Computed values

Task: estimate the GGA-PBEsol result for K1 O6 V1 W1 (No. 9).
Answer: density 4.67 g/cm³

Task: estimate the GGA-PBE result for KPo (P63/mmc).
Answer: density 4.42 g/cm³, cohesive energy 2.35 eV/atom and states at Fermi level 0.72 per eV per atom

Q: What does r2SCAN+rVV10 give for Cu1 Li1 Lu2 Te4 (No. 11)?
A: The density is 7.19 g/cm³, the energy above competing phases is 28 meV/atom and the cohesive energy is 4.31 eV/atom.

Task: estimate the r2SCAN+rVV10 result for Al1 Bi1 Cl6 (No. 2).
Answer: density 3.39 g/cm³, energy above competing phases 5 meV/atom and cohesive energy 3.30 eV/atom

Task: estimate the r²SCAN result for In3 Th1 (No. 139).
Answer: density 8.92 g/cm³, cohesive energy 3.63 eV/atom and states at Fermi level 0.44 per eV per atom
Experiment gives In3 Th1 (L12, Pm-3m) a density of 9.25 g/cm³ (298 K, X-ray powder diffraction).

Q: What does r2SCAN+rVV10 give for Na2 O1 Te2 Ti2 (No. 139)?
A: The density is 4.80 g/cm³, the energy above competing phases is 102 meV/atom, the cohesive energy is 4.28 eV/atom and the states at Fermi level is 0.20 per eV per atom.

Q: What does r2SCAN+D4 give for H2O2 (P41212)?
A: The density is 1.90 g/cm³ and the energy above competing phases is 264 meV/atom.
As measured, it has a density of 1.71 g/cm³ (solid).

Q: What does r2SCAN+rVV10 give for Na2 Pd1 Pt2 Se4 (No. 69)?
A: The density is 6.98 g/cm³ and the cohesive energy is 3.89 eV/atom.